amorphous Si2N2O with 1.7 NH2, 3.4 OH and 3.4 NH per nm², reaction N-H* + PCl3 → N-PCl2* + HCl, 1.18 nm² cell by HSE06-D3(BJ)//r2SCAN+rVV10 (remark: not checked against measurements; its edge-sharing tetrahedra may be unusually reactive; one patch of a glass that a learned potential made; the adsorbed by-product has given its proton to another atom; the slab has a lower form) → reaction energy to the adsorbed products, relative to the separated reactants -1.08 eV, by-product desorption energy 0.74 eV
reaction step RhF6* + Al(CH3CH(CH2)CH3)3* → RhF5* + Al(CH3CH(CH2)CH3)3F* on RhAl(110) with both Al and Rh in the terminating layer by rev-vdW-DF2 (remark: this method puts whole depositions too far uphill) → surface reaction energy ΔE, each adsorbate in its own cell -3.89 eV
cleavage of iodine from surface-bound CH3I, with CH3 and I both staying adsorbed, on Mo3Si(110) terminated by silicon by RPBE//rev-vdW-DF2 (remark: not checked against measurements) → surface reaction energy ΔE, each adsorbate in its own cell -1.11 eV
reaction cyclo[C(CH3)(SiCl2)CHCHCHCH]* → (MeCp)* + SiCl2* on Si-terminated ZrSi2(021) (axes c < a < b) by RPBE//rev-vdW-DF2 (remark: not checked against measurements) → surface reaction energy ΔE, each adsorbate in its own cell -0.84 eV
transfer of the trimethylenemethane ligand from adsorbed Ru(tmm)(CO)3 to the Ru(10-15) surface to leave adsorbed Ru(CO)3, tmm: trimethylenemethane by r2SCAN+rVV10//rev-vdW-DF2 (remark: this method puts whole depositions too far uphill) → surface reaction energy ΔE, each adsorbate in its own cell -0.87 eV
the reaction CNC* → CN* + C* on Co(0001) by optB88-vdW//rev-vdW-DF2 (remark: not checked against measurements) → surface reaction energy ΔE, each adsorbate in its own cell -0.69 eV
*MoO(CH3)Cl2 → *Mo(CH3)Cl2 + *O over Mo(110) by rev-vdW-DF2 (remark: this method puts whole depositions too far uphill; a bond is so stretched that an adsorbate may be little more than its pieces) → surface reaction energy ΔE, each adsorbate in its own cell -0.36 eV
reaction Rh(EtCp)* + O* → Rh(cyclo[C(CHCH3)CHCHCHCH])* + OH* on Rh(111) by rev-vdW-DF2 (remark: this method puts whole depositions too far uphill) → surface reaction energy ΔE, each adsorbate in its own cell 0.01 eV
W(110) with a terrace F coverage of 0.9 nm⁻², etch step *W + *F → WF(g) (the W is an adatom, and takes F from the terrace), 1.13 nm² cell by rev-vdW-DF2//r2SCAN+rVV10 (remark: not checked against measurements) → ΔE_rxn with the product adsorbed in its lowest-energy form found -0.63 eV
uncovered monoclinic HfO2 (-111), etch step F2(g) → F (on 1 Hf) + F (on 2 Hf) (F2 breaking its F-F bond), 1.31 nm² cell by HSE06-D3(BJ)//r2SCAN+rVV10 (remark: not checked against measurements; other bonds change too) → reaction energy with the separated reactants as the zero of energy -3.25 eV
clean (100)-oriented TiN surface, reaction Ru(EtCp)2 → C14H17Ru* + H* (by C-H scission, on the surface's metal atoms; Ru(EtCp)2 = bis(ethylcyclopentadienyl)ruthenium) at a full inhibitor layer of methanethiol (bound by MeSH → CH3S* + ½ H2; 6.2 per nm²), less one molecule per cell,, 1.78 nm² cell by r2SCAN+rVV10 (remark: not checked against measurements) → reaction energy to the adsorbed products, relative to the separated reactants 1.32 eV
reaction step CoCl2* + Al(N(CH3)2)2* → CoCl* + Al(N(CH3)2)2Cl* on CoAl(110) with both Al and Co in the terminating layer by rev-vdW-DF2 (remark: this method puts whole depositions too far uphill; the program warned about an electronic state) → surface reaction energy ΔE, each adsorbate in its own cell -0.56 eV